r2SCAN gives triclinic Ba7 Fe16 Mg1 N32 Sr16 (P1, #1) a calculated band-gap energy of 0.7 eV. r2SCAN gives monoclinic Cu2 Na1 S6 Sc1 Sr1 Ti1 (P21, #4) a D_calc of 3.79 g/cm^3, an E_compound − E_competing phases of 19 meV/atom and an atomisation energy per atom of 4.62 eV atom⁻¹. PBEsol predicts that tetragonal N4 O3 Si3 Y2 (P-421m, #113) has a G of 96 GPa and an E-modulus of 241 GPa. r2SCAN predicts that the (010) surface of Si15O8N14 (Pc) has a surface energy σ of 2.1 J m-2. r2SCAN+rVV10, against HSE06's band edges predicts that Sb substituting for S (SbS) in monoclinic Ba1 S1 Se1 Sn1 (P21/c, #14) has an antimony acceptor depth relative to the valence band edge of 0.76 eV and a min(E_T − E_V, E_C − E_T) for the deepest defect level of 0.76 eV. r2SCAN gives La11LuZn11GeSi12 (P-6m2) a ΔE_f of -0.7 eV atom⁻¹. r2SCAN predicts that tetragonal NbCuSi (niobium copper silicide) (P4/nmm, #129) has a G of 108 GPa and an E-modulus of 273 GPa. r2SCAN+rVV10 predicts that triclinic Ag4 In2 Mg13 Pb1 Te20(100) (P1, #1) has a surface energy σ of 0.4 J m-2. HSE06 predicts that orthorhombic I1 O4 Sc1 (Pnma, #62) has a calculated band-gap energy of 3.3 eV. r2SCAN+rVV10 predicts that orthorhombic Be1 Fe1 Rb2 Te4 Zn1 (I222, #23) has an atomic volume of 31 Å3/atom. r2SCAN gives the (001) face of modderite (CoAs) a workfunction of 5.0 eV. r2SCAN gives the (301) face of tetragonal NiCu17P9 (nickel copper phosphide) (I-4m2, #119) (slab: large) an adsorption energy of H2O calculated with the r²SCAN functional of -0.46 eV, an adsorption energy of NH3 calculated with the r²SCAN functional of -0.86 eV and a r²SCAN relative adsorption energy ΔΔE_ads(H2O − NH3) of 0.40 eV. r2SCAN gives tetragonal Sc4In2O (scandium indium oxide) (I4/mmm, #139) a bulk modulus B of 83 GPa. the RPA on formation and cohesion (on r2SCAN's orbitals) gives orthorhombic La2IrSi3 (lanthanum iridium silicide) (Fmmm, #69) a RPA energy of formation ΔE_f of -0.88 eV atom⁻¹. r2SCAN predicts that orthorhombic La2Ni3Ge5 (lanthanum nickel germanide) (Ibam, #72) has a D_calc of 7.69 g/cm^3, an E_compound − E_competing phases of 10 meV/atom, an atomisation energy per atom of 4.81 eV atom⁻¹ and a Fermi-level density of states of 0.35 per eV per atom. r2SCAN gives Ti3C (P-3m1) an atomic volume of 14 Å3/atom. PBEsol gives Nb31CrGe15B (Cm) a bulk modulus B of 195 GPa. r2SCAN predicts that triclinic Al3 Hg1 Li1 O12 Si3 (P-1, #2) has a magnetization M of 0.0 μB per atom. r2SCAN+rVV10 gives trigonal ZnCl2 (zinc chloride) (P-3m1, #164) a D_calc of 3.60 g/cm^3, an E_compound − E_competing phases of 16 meV/atom and an atomisation energy per atom of 2.84 eV atom⁻¹. In experiments on ZnCl2 (phase not stated), the density is 2.91 g/cm³ and the cohesive energy is 789.14 kJ/mol (enthalpy of atomisation at 298.15 K). HSE06+D3 gives rhombohedral BeO (beryllium oxide) (R3m, #160) a magnetization M of 0.0 μB per atom. r2SCAN+U predicts that Ba24Co7O36(NO4) (P-4m2) has a G of 34 GPa and an E-modulus of 88 GPa. r2SCAN+U gives tetragonal MgNi2O4 (magnesium nickel oxide) (P4122, #91) a D_calc of 4.92 g/cm^3 and an E_compound − E_competing phases of 40 meV/atom. r2SCAN gives monoclinic Ca7Ti8TcO24 (calcium titanium technetium oxide) (Pm, #6) a G of 95 GPa and an E-modulus of 239 GPa. r2SCAN+rVV10 predicts that monoclinic Rh-Pd-Au-In compound RhPdAuIn2 (P2/m, #10) has an atomic volume of 17 Å3/atom. HSE06 gives Lu2Te3 (C2/m) a calculated band-gap energy of 1.3 eV. r2SCAN predicts that rhombohedral V2Ag6C (vanadium silver carbide) (R-3m, #166) has a ΔE_f of -0.1 eV atom⁻¹. optB86b-vdW gives triclinic Rh-Bi compound RhBi2(100) (P-1, #2) a surface energy σ of 0.3 J m-2. r2SCAN+rVV10 predicts that rhombohedral ordered PtAs0.5P1.5(02-21) (R-3, #148) (remark: may be polar) has a surface energy σ of 2.1 J m-2. G0W0 from r2SCAN predicts that monoclinic B5 Ba1 Na1 O9 (P21/c, #14) has a minimum direct G0W0 band gap (r2SCAN starting point) of 8.21 eV and a smallest vertical gap minus band gap by single-shot GW on r2SCAN orbitals of 0.01 eV. r2SCAN predicts that CuSe (P-3m1) (no spin) has a D_calc of 6.01 g/cm^3, an atomisation energy per atom of 3.41 eV atom⁻¹ and a Fermi-level density of states of 0.523 per eV per atom. Experimentally, CuSe (P63/mmc) has a cohesive energy of 603 kJ/mol (heats of formation). Experimentally, CuSe (klockmannite (α), P63/mmc) has a density of 5.99 g/cm³. HSE06 gives RbPbBr3 (Cmcm) a calculated minimum direct band gap of 3.64 eV and a calculated fundamental gap including spin–orbit effects of 2.75 eV. r2SCAN gives RbAgZrTeS2 (P21/m) a calculated band-gap energy of 0.0 eV.